Crystal  Space group  Case  experiment  Functional  Remark  Result
tetragonal MnFe₂Al  P4/mmm  -  -  DFT (PBEsol)  -  DOS within ~0.2 eV of EF 0.858 states/eV per atom; mean Fermi speed 2.823 10⁵ m/s; spin polarization near the Fermi level 10.52 %; elastic modulus C11 198.1 GPa; elastic modulus C12 200.0 GPa; elastic modulus C13 155.0 GPa
orthorhombic Cs₃NbSe₂Te₂  Fmm2  -  -  r2SCAN meta-GGA  -  formation enthalpy -1.21 eV atom⁻¹
MoO₃-II  P2₁/m  -  MoO3 (Pnma): refractive index = 2.3  rev-vdW-DF2  -  optical absorption threshold at 10 per micron 2.937 eV; reflectance R at λ = 589 nm 23.38 %; optical constant n at 589 nm 2.872; extinction coefficient k at 589 nm 0.000; optical constant n at 193 nm 1.827; extinction coefficient k at 193 nm 0.969
tetragonal Nb₇Mo  I4/mmm  -  -  r2SCAN meta-GGA  -  bulk modulus B 184 GPa
monoclinic BaSiS₃  C2/m  -  -  DFT (PBEsol)  doubtful  directionally averaged hole effective mass (harmonic mean) 1.143 m0
tetragonal W₂CoPt₄Cu  P4/mmm  -  -  SevenNet-0 (machine-learned potential)  -  volume per atom 14.8 Å³/atom
monoclinic GaN₄  C2/m  -  -  HSE06 hybrid DFT  -  formation enthalpy 0.77 eV atom⁻¹
orthorhombic HfZr₂Rh₃  Immm  -1.5% biaxial strain in the (001) plane  -  DFT (PBEsol)  -  calculated Eg 0.00 eV
tetragonal In₂Al₃N₄P  I4̄m2  on the lattice of Ga2Al3N4P  -  HSE06 hybrid DFT  doubtful  calculated minimum direct band gap 1.016 eV
monoclinic VSn₂Se₆  C2/m  -  -  MS-PBEl  -  DOS within ~0.2 eV of EF 0.287 states/eV per atom; spin polarization near the Fermi level 68.55 %; maximum atom-resolved spin moment 1.448 μB
tetragonal Al₅N₂P₂Sb  I4̄m2  -  -  PET-OMat-S (machine-learned potential)  -  lowest ω_opt(Γ) (< 0 if imaginary) 83.77 cm^-1
trigonal ZrHf₂Se₄Te₂  P3m1  -  -  SevenNet-l3i5 (machine-learned potential)  doubtful: it includes the strain energy of another functional's geometry  formation enthalpy -1.17 eV atom⁻¹
Ba5Mg  Cmmm  -  -  PET-OMat-S (machine-learned potential)  -  G_Hill 6.00 GPa; Young's modulus (Voigt–Reuss–Hill average) 14.87 GPa; E − E(C2/m) 30.89 meV per atom; Poisson's ratio (Voigt–Reuss–Hill average) 0.238; longitudinal sound speed in the polycrystalline material 2.207 km s⁻¹; polycrystalline shear wave velocity 1.294 km s⁻¹
hexagonal ScAgZn₄  P6₃mc  -  -  r2SCAN meta-GGA  -  DOS within ~0.4 eV of EF 0.480 states/eV per atom
tetragonal TaNbTe  P4mm  -  -  r2SCAN+D3(BJ)  -  formation enthalpy -0.30 eV atom⁻¹
monoclinic BaLaFeBiO₆  Cm  -  -  HSE06 hybrid DFT  -  magnetic moment per atom 0.40 μB per atom